First-principles data

Compound; Symmetry; Case; Theory; Remark; Result
cyclo-C(CHCH)CH(O)CHCHCHCH adsorbed on Ru(101̄5); -; -; rev-vdW-DF2; this method missed its lab check; reaction energy to form it from the gases CH₄, H₂O and H₂ 6.32 eV
nickel monosilicide; Pnma; Vac_Ni⁰; optB86b-vdW on r²SCAN geometries; not checked against measurements; formation energy relative to bulk Ni 1.93 eV
Ir(cyclo[C(CHCH₃)CHCHCHCH]) adsorbed on Ir(111); -; -; rev-vdW-DF2; this method missed its lab check; reaction energy of formation from solid iridium, gaseous CH₄ and gaseous H₂ 6.46 eV
CH₂ adsorbate on Rh(111); -; -; r²SCAN+rVV10//rev-vdW-DF2; "the same calculation in rev-vdW-DF2 missed its lab check; the slab's lower magnetic state isn't used"; reaction energy of formation from gaseous CH₄ and gaseous H₂ 0.62 eV
CH₃C(CH)CH₂ on Al-terminated RuAl(100); -; -; optB88-vdW//rev-vdW-DF2; the same calculation in rev-vdW-DF2 missed its lab check; reaction energy of formation from gaseous CH₄ and gaseous H₂ 3.21 eV
Al(iPr-amd)(C2H5) adsorbed on Al-terminated θ-CuAl2(001); -; iPr-amd: N,N'-diisopropylacetamidinate; r²SCAN+rVV10//rev-vdW-DF2; the same calculation in rev-vdW-DF2 missed its lab check; formation energy relative to Al(s), CH₄(g), NH₃(g) and H₂(g) 6.87 eV
additional H2O unit in noncrystalline InGaZnO₄ (present as the molecule or as two hydroxyl species); -; at a site beside a void where it rests at charge 0 as two hydroxyls, with O bonded to Ga at 1.83 Å, Zn at 1.92 Å, and O bonded to Ga at 1.91 Å, In at 2.11 Å, Fermi level at the conduction band minimum, against water vapour; DFT-r2SCAN; "a learned potential made the glass; not checked against measurements, and a related check on crystals missed; without dispersion; one site in one model; includes a lasting rearrangement of the glass"; charged-state formation energy (q = 0) -1.50 eV
Mo(CH3C(CH2)(CH3)N) adsorbed on Mo(110); -; -; rev-vdW-DF2; this method missed its lab check; formation energy relative to Mo(s), CH₄(g), NH₃(g) and H₂(g) 2.41 eV
oxygen vacancy (V_O) in the vicinity of the SiO₂/GaN(11̄00) interface; -; 1.4 Å into the amorphous SiO2 from interface 2, at a site bonded to 2 Si, Fermi level at the VBM of GaN, against O2 molecules; DFT-r2SCAN; "one site in one model; not checked against measurements"; "ΔH_f (q = +2) 3.49 eV; ΔH_f (q = +1) 4.69 eV; ΔH_f (q = 0) 5.36 eV"
interstitial chlorine in amorphous indium gallium zinc oxide (In:Ga:Zn = 2:2:1); -; at a site where it rests at charge -1 as a chloride ion, with Cl bonded to Ga at 2.48 Å, In at 2.61 Å, In at 2.95 Å, Fermi level at the conduction band minimum, against ½Cl2; DFT-r2SCAN; "a learned potential made the glass; not checked against measurements; one site in one model"; charged-state formation energy (q = -1) -0.46 eV
N on O's site in amorphous In-Zn oxide (In:Zn = 1:3); -; mean over sites, Fermi level at the conduction band minimum, against ½N2 and ½O2; DFT-r2SCAN; "a learned potential made the glass; not checked against measurements, and a related check on crystals missed"; "charged-state formation energy (q = +1) 5.07 eV; charged-state formation energy (q = -1) 4.18 eV"
Mo((CH3)3CN)(N(CH3)2)2 adsorbed on Si-terminated tetragonal MoSi2(112); -; -; RPBE//rev-vdW-DF2; the same calculation in rev-vdW-DF2 missed its lab check; formation energy relative to Mo(s), CH₄(g), NH₃(g) and H₂(g) 7.58 eV
Ti(CH3C(CH2)CH3)(N(CH3)2)2Cl adsorbed on Al-terminated γ-TiAl(110); -; -; RPBE//rev-vdW-DF2; "the same calculation in rev-vdW-DF2 missed its lab check; some starts fell apart, so it may be short-lived"; E_form (ref. Ti(s), CH₄(g), NH₃(g), HCl(g), H₂(g)) 6.60 eV
CH3CHC adsorbed on Si-terminated Mo3Si(110); -; -; optB88-vdW//rev-vdW-DF2; the same calculation in rev-vdW-DF2 missed its lab check; reaction energy of formation from gaseous CH₄ and gaseous H₂ 2.58 eV
O-site N in amorphous In-Zn mixed oxide ([In]:[Zn] = 1:5); -; at an O site originally bonded to Zn at 1.98 Å, Zn at 2.01 Å, In at 2.16 Å, In at 2.23 Å, Fermi level at the conduction band minimum, against ½N2 and ½O2; DFT-r2SCAN; "a learned potential made the glass; not checked against measurements, and a related check on crystals missed; one site in one model"; "charged-state formation energy (q = +1) 5.35 eV; charged-state formation energy (q = -1) 4.22 eV"
O_i defect in amorphous In-Zn oxide, cation ratio In:Zn = 2:1; -; mean over sites, Fermi level at the conduction band minimum, against ½O2; DD-PBE0; "a learned potential made the glass; not checked against measurements, and a related check on crystals missed"; "charged-state formation energy (q = 0) 0.76 eV; charged-state formation energy (q = -2) -0.91 eV"
Ti(NH₂)(HI) adsorbed on the N/Ti-terminated TiN(100) surface; -; -; optB88-vdW//rev-vdW-DF2; "the same calculation in rev-vdW-DF2 missed its lab check; some starts fell apart, so it may be short-lived"; formation energy relative to Ti(s), HI(g), NH₃(g) and H₂(g) -0.80 eV
OC(O)C(O)O adsorbate on Cu(111); -; -; optB88-vdW//rev-vdW-DF2; the same calculation in rev-vdW-DF2 missed its lab check; reaction energy to form it from the gases H₂O, CH₄ and H₂ 4.26 eV
cyclo[CH(SiCl2)CHCHCHCH] adsorbed on Si-terminated TaSi2(10-12); -; -; RPBE//rev-vdW-DF2; the same calculation in rev-vdW-DF2 missed its lab check; energy of formation from HCl(g), SiH₄(g), CH₄(g) and H₂(g) 5.20 eV
CH3C(CH3)N adsorbed on Si-terminated NiSi2(111); -; -; optB88-vdW//rev-vdW-DF2; the same calculation in rev-vdW-DF2 missed its lab check; reaction energy to form it from the gases CH₄, NH₃ and H₂ 2.13 eV
Ti(CH3CH(CH2)CH3)CpCl2 adsorbed on Al-terminated Al3Ti(110); -; -; RPBE//rev-vdW-DF2; the same calculation in rev-vdW-DF2 missed its lab check; formation energy relative to Ti(s), CH₄(g), HCl(g) and H₂(g) 7.29 eV
MoNF bound to the (001) face of β-Mo₂N terminated by both molybdenum and nitrogen; -; -; RPBE//rev-vdW-DF2; the same calculation in rev-vdW-DF2 missed its lab check; formation energy relative to Mo(s), HF(g), NH₃(g) and H₂(g) -0.25 eV
substitutional nitrogen impurity (N_O) in amorphous In-Ga-Zn-O of composition In:Ga:Zn = 2:1:1; -; at an O site originally bonded to Ga at 1.86 Å, Ga at 1.88 Å, Zn at 2.10 Å, In at 2.14 Å, Fermi level at the conduction band minimum, against ½N2 and ½O2; DFT-r2SCAN; "a learned potential made the glass; not checked against measurements, and a related check on crystals missed; a single hole may be bound too weakly; one site in one model"; charged-state formation energy (q = 0) 4.84 eV
CH₃N(C)CHCO adsorbate on Co(0001); -; -; r²SCAN+rVV10//rev-vdW-DF2; the same calculation in rev-vdW-DF2 missed its lab check; energy of formation from CH₄(g), NH₃(g), H₂O(g) and H₂(g) 5.84 eV
F_i defect in amorphous In-Ga oxide, cation ratio In:Ga = 3:1; -; at a site where it rests at charge -1 as a fluoride ion, with F bonded to Ga at 1.86 Å, In at 2.55 Å, Fermi level at the conduction band minimum, against ½F2; HISS; "a learned potential made the glass; not checked against measurements; one site in one model"; charged-state formation energy (q = -1) -3.42 eV
Hf(N(CH3)2)2(NH2) adsorbed on Hf/N-terminated HfN(100); -; -; rev-vdW-DF2; "this method missed its lab check; the program warned about an electronic state"; formation energy relative to Hf(s), CH₄(g), NH₃(g) and H₂(g) -0.15 eV
interstitial fluorine in amorphous indium gallium zinc oxide (In:Ga:Zn = 10:1:1); -; mean over sites, Fermi level at the conduction band minimum, against ½F2; DFT-r2SCAN; "a learned potential made the glass; not checked against measurements"; charged-state formation energy (q = -1) -2.87 eV
N on O's site in amorphous In-Ga oxide (In:Ga = 2:1); -; at an O site originally bonded to Ga at 1.87 Å, Ga at 1.89 Å, In at 2.41 Å, In at 2.47 Å, Fermi level at the conduction band minimum, against ½N2 and ½O2; DD-PBE0; "a learned potential made the glass; not checked against measurements, and a related check on crystals missed; a single hole may be bound too weakly; one site in one model; a lower form of another sort isn't counted"; charged-state formation energy (q = 0) 4.72 eV
O-site F in amorphous Ga-Zn mixed oxide ([Ga]:[Zn] = 2:1); -; at an O site originally bonded to Ga at 1.80 Å, Ga at 1.84 Å, Zn at 2.13 Å, Fermi level at the conduction band minimum, against ½F2 and ½O2; DFT-HSE06; "a learned potential made the glass; not checked against measurements; one site in one model; the ion has left its site, so it's more like an interstitial near a neutral vacancy"; charged-state formation energy (q = -1) -0.12 eV
CH₂ on CsCl-type RuSi(110) terminated by both Ru and Si; -; -; rev-vdW-DF2; this method missed its lab check; reaction energy of formation from gaseous CH₄ and gaseous H₂ 1.27 eV
Sc(CH3C(O)CHC(CH2)O)(acac) adsorbed on Al/Sc-terminated Al3Sc(111); -; acac: acetylacetonate; RPBE//rev-vdW-DF2; the same calculation in rev-vdW-DF2 missed its lab check; formation energy relative to Sc(s), CH₄(g), H₂O(g) and H₂(g) 8.79 eV
substitutional fluorine impurity (F_O) in amorphous In-Ga-Zn-O of composition In:Ga:Zn = 1:3:2; -; at an O site originally bonded to Ga at 1.84 Å, Zn at 1.98 Å, Ga at 2.01 Å, Zn at 2.16 Å, Fermi level at the conduction band minimum, against ½F2 and ½O2; DFT-r2SCAN; "a learned potential made the glass; not checked against measurements; one site in one model"; "charged-state formation energy (q = +1) -0.36 eV; charged-state formation energy (q = -1) 1.14 eV"